{"formula": "Ni3Bi2Se2", "sg": "C2/m", "case": "Al substituting for Ni (site 1 of 3), 1 in 12", "xc": "r²SCAN", "unit cell dimension a [Å]": 11.26, "lattice constant b [Å]": 8.312, "unit-cell edge length c [Å]": 8.129, "average distance from the dopant site to its 2 nearest neighbors [Å]": 2.413, "atomic volume change ΔΩ/Ω0 [%]": 1.769}
{"formula": "orthorhombic Mg14ZrAl", "sg": "Amm2", "xc": "MS-B86bl", "D(E) averaged from about 0.4 eV below to about 0.4 eV above EF [states/eV per atom]": 0.472}
{"formula": "trigonal NbS", "sg": "P-3m1", "case": "S-site O, 1 in 18", "xc": "GFN1-xTB (tight binding)", "remark": "doubtful: it relaxed to a cell whose proportions differ from the given one's by over 8%", "D(E) averaged from about 0.4 eV below to about 0.4 eV above EF [states/eV per atom]": 1.665}
{"formula": "triclinic Ti4Ir3", "sg": "P-1", "case": "neutral Ti monovacancy (site 5 of 5), 28-atom cell", "xc": "DFT-LDA", "D(E) averaged from about 0.4 eV below to about 0.4 eV above EF [states/eV per atom]": 0.867}
{"formula": "FeAsTe", "sg": "P21/c", "case": "(010) surface, 6.0 Å film", "xc": "GGA-PBEsol", "remark": "doubtful: the gap is so narrow that the bands may be crossed or inverted", "calculated minimum vertical band gap [eV]": 0.084}
{"formula": "orthorhombic ordered In0.5Al0.5N (100) surface", "sg": "Pna21", "case": "8.6 Å film", "xc": "TASK", "valence band maximum below the vacuum level [eV]": 5.21}
{"formula": "tetragonal HfTa2N (100) surface", "sg": "P4/nmm", "case": "9.8 Å film", "xc": "r²SCAN", "E_surf [J m-2]": 2.64}
{"formula": "monoclinic K2CdSnS4", "sg": "C2", "xc": "HSE", "enthalpy of formation [eV per atom]": -0.96}
{"formula": "chalcopyrite CuGaS2", "case": "Cu-site Sb, 1 in 8", "xc": "r²SCAN", "ΔE_sub [eV]": 3.43}
{"formula": "Ca2Al3Si4", "sg": "P21", "case": "Na substituting for Ca (site 1 of 2), 1 in 8", "xc": "GGA-PBEsol", "ΔE_sub [eV]": 1.25}
{"formula": "tetragonal Ca2ZrPt3Ge4", "sg": "P-4m2", "xc": "GGA-PBEsol", "D(E) averaged from about 0.4 eV below to about 0.4 eV above EF [states/eV per atom]": 0.449}
{"formula": "trigonal Sn2GeSe3 (11-20) surface", "sg": "P3m1", "case": "8.2 Å film", "xc": "GGA-PBEsol", "EA [eV]": 3.99}
{"formula": "monoclinic Rb3As2", "sg": "C2/c", "case": "Rb-site K (10-fold site), 1 in 18", "xc": "r²SCAN", "unit cell dimension a [Å]": 9.056, "lattice constant b [Å]": 9.265, "unit-cell edge length c [Å]": 9.102, "average distance from the dopant site to its 10 nearest neighbors [Å]": 3.671, "atomic volume change ΔΩ/Ω0 [%]": -0.671}
{"formula": "tetragonal MgCu2GeSe4 (100) surface", "sg": "I-42m", "case": "14.3 Å film", "xc": "GGA-PBEsol", "calculated band gap Eg [eV]": 0.69}
{"formula": "Ba2BiTaO6", "sg": "C2/m", "case": "Lu substituting for Ba, 1 in 6", "xc": "r2SCAN-L", "ΔE_sub [eV]": 0.60}
{"formula": "Ga6Te4SeS", "sg": "Cm", "case": "sheet, 1 layer", "xc": "HSE06+D3(BJ)", "remark": "doubtful", "EA [eV]": 3.39}